{"compound": "(-111) HfF₄", "system": "reaction Hf* + F* + Al(CH3)3(g) → Hf(CH3)* + AlF(CH3)2(g) at a top Hf atom (originally bonded to 6 F), 1.78 nm² surface cell", "method": "HSE06-D3(BJ)//r2SCAN+rVV10", "remark": "not checked against measurements", "reaction energy of ligand uptake [eV]": 0.23}
{"compound": "Hf at the symmetric Σ17 [001] tilt grain boundary with (530) boundary plane in bcc Mo", "system": "1 solute atom per 0.87 nm²", "method": "GGA-PBEsol", "remark": "the same calculation in r2SCAN missed its lab check", "E_seg at the most favorable segregation site, relative to a substitutional site in bulk Mo (negative if bound) [eV]": -0.46}
{"compound": "5-atom Au cluster adsorbed on Si(111) whose top Si atoms each carry one CH₃", "method": "r2SCAN+rVV10", "remark": "this method missed its lab check; reactions weren't searched for, so a lower one may exist", "ΔE (surface-bond-breaking vs lowest-energy intact configuration) [eV]": -2.28}
{"compound": "Ru(0001) with no preadsorbed species", "system": "band of the W-Cl stretch of Cl bonded to W (one mode per cell) at the reacting site after the step WCl4* → WCl3* + Cl* (earlier: WCl5 dissociates at its bond to Cl), cell area 1.0 nm²", "method": "GGA-PBEsol", "remark": "such values missed their lab check in r2SCAN+rVV10; the product may have lower forms", "harmonic normal-mode frequency [1/cm]": 353}
{"compound": "AlCl adsorbed on Al-terminated NiAl(100)", "method": "optB88-vdW//rev-vdW-DF2", "remark": "the same calculation in rev-vdW-DF2 missed its lab check", "E_ads (negative if bound) [eV]": -2.63, "energy of formation from Al(s), HCl(g) and H₂(g) [eV]": -2.43}
{"compound": "aqueous cleavage of the Si-H bond of Si-H at a corner of a ten-atom cage cut from silicon and capped with H, as on a (111) face (a cluster model of silicon) by F⁻ with NH4⁺", "system": "3 additional explicit water molecules, 1 M preassociated etchant, alternative associative pathway, not the lowest path found", "method": "ωB97M-V/C-PCM//B3LYP-D4", "remark": "this method missed its lab check; rough, as a constrained structure stands in for a saddle", "largest free energy barrier at 25 °C measured from the reactants or any preceding minimum [kJ mol⁻¹]": 143.7}
{"compound": "(11-26)[1-100] symmetrical tilt boundary in hexagonal close-packed hafnium", "method": "PBEsol + Landauer transport", "remark": "the same calculation in r2SCAN missed its lab check; a lower structure may exist", "AR [fΩ m²]": 1.54, "mean electron reflectance [%]": 47.5, "area-normalized Landauer conductance [×10¹⁵ S/m²]": 0.3096}
{"compound": "H_O-doped Zn₂SnO₄ (P₄₁₂₂) at 1.56% O-site occupancy, 7.7×10²⁰ cm⁻³", "system": "ordered neutral dopant array, site next to 3 zinc and 1 tin atoms, undoped r2SCAN cell, site symmetry 1, no spin-orbit coupling", "method": "r²SCAN", "remark": "the same calculation in HSE06 missed its lab check", "computed E_g(charged) − E_g(neutral) for the undoped host with as many extra electrons in jellium [eV]": -0.010, "absorption-edge blueshift for the pristine host with as many added electrons and a uniform compensating background [eV]": 0.955, "optical mass m_opt with the donors replaced by host atoms and jellium at the same free-electron count [m_0]": 0.398, "unscreened plasma frequency of the undoped host with the same number of electrons in a jellium background [eV]": 1.63}
{"compound": "short-circuited Mo(110)/HfO₂(001)/Mo(110) capacitor with a polar Pca2_1 film", "system": "8 cation planes thick, bcc Mo strained to fit the film, abrupt single-domain model, polarization counted from cubic fluorite, with 1 O added for each outermost cation at its top interface, polarized away from the top interface", "method": "PBEsol on r2SCAN+rVV10 geometries", "remark": "not checked against measurements; an energy is sensitive to the k-mesh; includes any change in the interface's reconstruction", "formation energy of the O-rich interface from the stoichiometric one, referenced to O₂ at 0 K without correction [eV per O added]": -3.77}
{"compound": "amorphous SiO₂ with 4.1×10¹⁴ OH/cm²", "system": "reaction O-H* + O-SiMe2Cl* → (O)2SiMe2* + HCl (later ligand exchange; following O-H* + SiMe2Cl2 → O-SiMe2Cl* + HCl; the grafted Si is bonded to one O of the surface), 1.45 nm² surface cell", "method": "transition-state theory on rev-vdW-DF2//r2SCAN+rVV10", "remark": "r2SCAN+rVV10 missed its lab check on barriers; one patch of a glass that a learned potential made", "log10[k(100 °C)/s⁻¹]": -5.1, "log10[k(200 °C)/s⁻¹]": -1.5, "log10[k(300 °C)/s⁻¹]": 0.7, "log10[k(400 °C)/s⁻¹]": 2.3}
{"compound": "cuprite (copper(I) oxide)", "system": "sulfur diffusing interstitially, path: the lowest for long-range travel, charge 0", "method": "GGA-PBEsol", "remark": "a rival form or path lies close; the supercell may bias an open shell's anisotropy; an unconfirmed saddle; depends on the cell's size; not checked against measurements", "rate of change of the diffusion barrier with equibiaxial tensile strain in the (001) plane, lowest value over orientations [meV/%]": -20, "maximum ∂E_m/∂ε_biax over orientations, (001) plane, tensile strain positive [meV/%]": 83, "smallest signed change in migration barrier per unit tensile strain over all orientations, uniaxial stress along [110] [meV/%]": -38, "upper limit over orientations of the slope of hopping barrier versus tensile strain, uniaxial loading along [110] [meV/%]": 32}
{"compound": "thermal atomic layer deposition of CoAl on the Al/Co-terminated CoAl(110) surface using sequential CoCl₂(tmeda), AlCl₃ and H₂ pulses", "system": "doses: 10 Pa for 2 s then 100 Pa for 10 s then 100 Pa for 10 s, with 5 s purges, tmeda: tetramethylethylenediamine", "method": "a mean-field microkinetic model on optB88-vdW//rev-vdW-DF2 (worse than guessing on published processes)", "remark": "this model missed its lab check; the model has no sink for the precursor's carbon, so any that stays limits growth; no growth of CoAl, with solid AlN favoured; that may be false, as this functional puts deposition too far uphill", "net Al gain per ALD cycle at a substrate temperature of 200 °C [atoms/nm²]": 0.00, "net Co gain per ALD cycle at a substrate temperature of 200 °C [atoms/nm²]": 0.00}
{"compound": "amorphous In-Ga-Zn oxide (In:Ga:Zn = 1:4:1)", "system": "O atom (bonded to 3 Ga; 3.12 Å from the defect) at an O vacancy (charge 0; the missing O was bonded to 1 In and 3 Ga; nearest metals Ga at 1.5 Å, Ga at 2.0 Å, Ga at 2.4 Å, In at 2.5 Å and Ga at 3.2 Å)", "method": "r²SCAN", "remark": "such values missed their lab check; a learned potential made the glass", "¹⁷O NMR quadrupolar coupling parameter C_Q [MHz]": 4.66, "quadrupolar asymmetry parameter η_Q": 0.35}
{"compound": "Sn_Zn-doped MgZnO₂ (Pmc21) at 6.25% site fraction, 1.3×10²¹ Sn/cm³", "system": "ordered alloy, periodically repeated neutral dopants, lattice constants fixed at the undoped r2SCAN values, no SOC", "method": "HSE06 on r2SCAN geometries", "remark": "not checked against measurements", "computed average energy of the Sn s in-gap band measured from the valence-band maximum [eV]": 2.11, "computed low-energy edge of the Sn s gap level, E − E_V [eV]": 2.09, "computed top of the Sn s level in the gap above the valence band edge [eV]": 2.13, "electron filling of the in-gap Sn s impurity band [%]": 100, "Sn localization of the in-gap Sn-s level [%]": 32}
{"compound": "180° wall with an (010) wall plane in the polar o-phase (Pca2_1) of HfO₂", "system": "tetragonal mode keeps its sign, polar-layer registry maintained, lattice strain of 0% in a and +1.5% in b, normal to the polar direction", "method": "r2SCAN+rVV10", "remark": "not checked against measurements", "computed band gap E_g (of a single domain, on the supercell's k-mesh) [eV]": 5.0, "computed band gap E_g (with the walls, on the supercell's k-mesh) [eV]": 4.8, "valence band maximum relative to that of a single domain [eV]": 0.17, "conduction band minimum relative to that of a single domain [eV]": 0.01}
{"compound": "SF6 adsorbed on bare GaAs(110)", "system": "coverage 0.74 per nm², reacted: split into SF3 (unbound) and 3 × F (on Ga), 3 S-F bonds opened", "method": "HSE06-D3//r2SCAN+rVV10", "remark": "the same calculation in r2SCAN+rVV10 missed its lab check; other products may be lower", "adsorption energy with surface reaction, referenced to the gas-phase molecule (exothermic negative) [eV]": -2.19}
{"compound": "an N dangling bond (backed by two Si) with Se in place of the N near the interface of Si3N4 on the polar faces of GaN", "system": "5.4 Å into the amorphous Si3N4 from interface 1, the Ga face, (0001), of GaN against Si3N4", "method": "HSE06", "remark": "one site in one model; not checked against measurements", "passivation reaction energy (negative if exothermic) exchanging atoms with trigonal Se and N2 molecules (Fermi level at mid-gap of GaN) [eV]": 0.39}
{"compound": "cubic rhodium aluminide", "space_group": "Pm-3m, No. 221", "system": "titanium diffusion by exchange with a vacancy, on the Al sublattice, in a pair with one Al vacancy", "method": "PBEsol on r2SCAN geometries", "remark": "the same calculation in r2SCAN missed its lab check", "diffusion activation energy at constant vacancy concentration [eV]": 2.69}
{"compound": "anatase titanium dioxide", "space_group": "I4₁/amd, No. 141", "system": "nickel-on-titanium substitution (Ni_Ti), charge +1, spin 1/2, about Cs symmetry, nucleus: O with 1 Ni at 1.88 Å and 2 Ti at 1.96 to 1.99 Å, 2.6 Å from the atom with the most spin, mean of 2 alike", "method": "PBEsol on HSE06 geometries", "remark": "a lower, rearranged state exists", "isotropic ¹⁷O hyperfine constant A_iso [MHz]": -3.81, "A_dip(¹⁷O) (A∥ = A_iso + 2A_dip) [MHz]": -5.48, "¹⁷O quadrupole coupling constant [MHz]": -6.52, "site spin magnetisation (Voronoi-cell integration) [electrons]": 0.026}
{"compound": "wurtzite AlN", "space_group": "P63mc", "system": "Ga on Al's site next to Si on Al's site, charge -1, atom: N with 1 Si at 1.68 Å, 2 Al at 1.88 Å and 1 Ga at 2.18 Å, 1.7 Å from the defect", "method": "PBEsol ΔSCF on r2SCAN geometries", "remark": "such values missed their lab check", "change in nitrogen 1s binding energy from its perfect-crystal value [eV]": -0.92}
{"compound": "Nb₂O₅ in the amorphous state", "system": "reaction Nb-O + HBr → Nb-Br + H-O of one molecule with one Nb-O bond, attack on Nb bonded to 7 O, cleaving one typical 1.94 Å bond to O that bridges 2 Nb at 166°", "method": "r2SCAN+rVV10", "remark": "a learned potential made the glass; the attacked bond doesn't fully break", "computed HOMO–LUMO gap of the transition-state cell at Γ [eV]": 2.91, "computed E_g (supercell, Γ, product state) [eV]": 2.15}
{"compound": "phosphosilicate glass (PSG) with P:Si = 1:8 (Si₃₂P₄O₇₄ model)", "system": "reaction P=O + H2 → P(H)-OH of one molecule with one P=O bond, at one representative 1.45 Å bond, attacked P with P–O bond lengths of 1.45, 1.57, 1.57 and 1.58 Å, double-bonded O bound to 1 P", "method": "transition-state theory on r2SCAN+rVV10", "remark": "not checked against measurements; the glass is a bond-switching model; no tunnelling or back reaction", "log10 prefactor (s⁻¹, incl. ZPE term, 25 °C)": 9.1, "log10(k/s⁻¹) at 400 °C, with the molecule already next to the bond": -8.5, "log₁₀ of the pseudo-first-order rate constant per bond in s⁻¹, in equilibrium with gas at 1 bar and 400 °C": -10.7, "log10 prefactor (s⁻¹, incl. ZPE term, 400 °C)": 9.1, "log10(k/s⁻¹) at 900 °C, with the molecule already next to the bond": -1.1, "log₁₀ of the pseudo-first-order rate constant per bond in s⁻¹, in equilibrium with gas at 1 bar and 900 °C": -3.4}
{"compound": "borophosphosilicate glass with three B and two P to 14 Si (modelled as Si28B6P4O75)", "system": "reaction P=O + H2 → P(H)-OH of one molecule with one P=O bond, at one 1.46 Å bond picked as typical, with the attacked P bonded to 4 O, and the double bond's O to 1 P, with the molecule beside it, before it reacts", "method": "r2SCAN+rVV10", "remark": "the glass is a bond-switching model", "Bader charge on P at the site of attack [e]": 3.76, "Bader atomic charge of O in the double bond [e]": -1.46, "atoms-in-molecules (AIM) net charge of the molecule's attacking hydrogen [e]": -0.03, "partial charge (Bader) on the transferred H [e]": 0.04}
{"compound": "amorphous HfO₂/monolayer WS₂ stack", "system": "Hf atom (bonded to 6 O at 1.96 to 2.30 Å; 1.9 Å from the defect's centre; 2.2 Å into the amorphous HfO2 from the interface) at an O vacancy (charge +2; 1.1 Å into the amorphous HfO2 from the interface) in a stack", "method": "HSE06 ΔSCF on HSE06+D3(BJ) geometries", "remark": "atoms' shifts narrowly missed their lab check; one small model of the interface; atoms move off their sites; the defect has rebonded away from its first site; the frozen core made Hf's shifts 21% too large in test molecules", "defect-induced shift in the Hf 4f binding energy of the same atom [eV]": 0.98}
{"compound": "zinc blende AlN co-doped with 4.17% Li and 4.17% Ta on the cation sites", "system": "zero stress, one Al₄₄Li₂Ta₂N₄₈ special quasirandom structure (SQS)", "method": "HSE06 on r2SCAN+rVV10 geometries", "remark": "this method missed its lab check", "computed band gap E_g (counting any defect levels) [eV]": 1.9}
{"compound": "Br-covered Ir(100) at a coverage of 10.2 Br atoms/nm², starting from the clean surface", "system": "removal of one surface atom as IrBr3(g), 1.18 nm² surface cell", "method": "r2SCAN+rVV10", "remark": "not checked against measurements; an upper bound", "E_rem, lowest value among the sites found, any ligands sourced from the surface [eV]": 3.42}
{"compound": "amorphous gallium zinc oxide with an atomic Ga:Zn ratio of 5:1", "system": "O atom (neighbours Ga at 1.85 Å (which has 4 O), Ga at 1.91 Å (5 O), Ga at 2.00 Å (5 O)), non-defective cell, melt-quench realization 4", "method": "r2SCAN ΔSCF", "remark": "not checked against measurements; a learned potential made the glass", "O 1s BE shift vs. mean O BE of the defect-free film [eV]": -0.23}
{"compound": "V_Mo at the Mo/Si-terminated C11b MoSi₂(110) surface", "system": "unreconstructed", "method": "RPBE + transition-state theory with r2SCAN vibrations", "remark": "the same calculation in r2SCAN missed its lab check on pure metals' adatoms; a lower path may exist; uses lower magnetic states in which it wasn't relaxed; this ideal face wouldn't be stable in equilibrium", "log10 of the defect diffusivity perpendicular to [-110] in cm²/s at 300 °C": -21.3}
{"compound": "corundum (aluminum oxide)", "system": "germanium-on-aluminum substitution next to a calcium-on-aluminum substitution (Ge_Al–Ca_Al), ground-state configuration in each charge state", "method": "HSE06", "remark": "the supercell may bias an open shell's anisotropy; not checked against measurements", "linear strain dependence of the formation energy under in-plane biaxial tension on (001), defect charge +1, Fermi level pinned at the valence band edge [meV/%]": -302, "rate of change of the formation energy with uniaxial-stress tensile strain along [100], q = +1, Fermi energy at the valence band edge, lowest value over orientations [meV/%]": -137, "max ∂E_form/∂ε for [100] uniaxial stress, tension positive, maximum taken over orientations, charge state q = +1, ε_F = VBM [meV/%]": -86}
{"compound": "amorphous indium gallium oxide with an atomic In:Ga ratio of 1:2", "system": "O atom (bonded to 1 In and 2 Ga at 1.80 to 2.22 Å), non-defective cell, melt-quench realization 8", "method": "HSE06 on r2SCAN geometries", "remark": "such values missed their lab check; a learned potential made the glass", "¹⁷O NMR quadrupolar coupling parameter C_Q [MHz]": 4.49}
{"compound": "a shorted capacitor of wurtzite Al0.67Sc0.33N (0001) between Pt(111) electrodes", "system": "8 cation planes thick, ordered alloy with zigzag chains of the rarer cation, fcc Pt strained to fit the film, abrupt single-domain model, polarized from bottom to top, with one added H atom in the layer of cation plane 6 from the bottom, one per 55 Å², neutral cell", "method": "PBEsol on r2SCAN+rVV10 geometries", "remark": "not checked against measurements", "E_f of the added H vs. H₂ at 0 K (uncorrected) [eV]": 0.29}
{"compound": "clean TiN(100) surface", "system": "surface N atom (bonded to 5 Ti, and to B of the adsorbate; level with the adsorbate-free surface's top heavy atom) beside intact adsorbed BH3, surface concentration Γ = 0.86 nm⁻²", "method": "r2SCAN on r2SCAN+rVV10 geometries", "atoms-in-molecules (AIM) charge on N in the ground state [e]": -1.95, "Bader charge of N with the core hole (hole charge included) [e]": -1.59}